First-principles data

Compound & Space group & Case & Method & Calculated energy band gap [eV] \\
\hline
tetragonal ScMnPb & P4/nmm, No. 129 & - & PBEsol+DMFT & 0.00 \\
As2Se3 & - & sheet, +2.4% biaxial strain in its plane & rev-vdW-DF2 & 0.46 \\